TlSnI3 (thallium tin triiodide) (Cmcm, orthorhombic); HSE06; theoretical lowest direct bandgap: 2.29 eV
CaAl2Si2-type BaMg2As2; HSE06; theoretical lowest direct bandgap: 2.18 eV; volumetric mass density: 4.13 g/cc
ilmenite-type manganese metastannate (R-3, rhombohedral); r²SCAN+U; theoretical lowest direct bandgap: 1.62 eV
Rb2TcI6 (Fm-3m); HSE06; theoretical lowest direct bandgap: 1.68 eV
CaZrAsN (P4/nmm); HSE06; theoretical lowest direct bandgap: 1.06 eV
Rb2NaAlP2 (Ibam); HSE06; theoretical lowest direct bandgap: 2.46 eV
Ge1 P2 Si1 (R3m, rhombohedral); HSE06; theoretical lowest direct bandgap: 2.55 eV
Cu2 F1 O2 Rb1 (I4_1md, tetragonal); HSE06; theoretical lowest direct bandgap: 3.54 eV
K2 Po2 Zn1 (Ibam, orthorhombic); HSE06; theoretical lowest direct bandgap: 2.04 eV
N2 S3 Sc4 (Pnnm, orthorhombic); HSE06; theoretical lowest direct bandgap: 2.16 eV; volumetric mass density: 3.30 g/cc; ΔE vs. competing phases: 130 meV atom⁻¹
K1 Na1 Te1 (Pnma, orthorhombic); PBE; theoretical lowest direct bandgap: 1.95 eV
RbReO4 (rubidium perrhenate) (I-42m, tetragonal); optB86b-vdW; theoretical lowest direct bandgap: 4.20 eV
defect chalcopyrite HgAl2S4; HSE06; theoretical lowest direct bandgap: 3.23 eV
Ag2 Cs1 F5 (C2/c, monoclinic); r2SCAN; theoretical lowest direct bandgap: 0.64 eV
Ag4 O7 P2 (Cm, monoclinic); HSE06; theoretical lowest direct bandgap: 2.73 eV
GaBP2O8 (P3221); r2SCAN; theoretical lowest direct bandgap: 6.22 eV
Cu1 Li1 O1 (P4/mmm, tetragonal); HSE06; theoretical lowest direct bandgap: 1.46 eV
F3 In1 Mg1 (Pm-3m, cubic); HSE06; theoretical lowest direct bandgap: 4.10 eV; volumetric mass density: 4.72 g/cc; ΔE vs. competing phases: 118 meV atom⁻¹
CaC2 (calcium dicarbide) (I4/mmm, tetragonal); HSE06; theoretical lowest direct bandgap: 3.76 eV
Tl3AlF6 (thallium hexafluoroaluminate) (I4/mmm, tetragonal); HSE06; theoretical lowest direct bandgap: 4.44 eV
C3 Cu1 Li2 N3 (Cm, monoclinic); r2SCAN; theoretical lowest direct bandgap: 2.04 eV
Ag5 Cl2 P1 S4 (Amm2, orthorhombic); HSE06; theoretical lowest direct bandgap: 2.91 eV
Ge1 Mg1 Na2 S4 (Pc, monoclinic); HSE06; theoretical lowest direct bandgap: 4.08 eV
MgZn2N2 (P-3m1); HSE06; theoretical lowest direct bandgap: 1.50 eV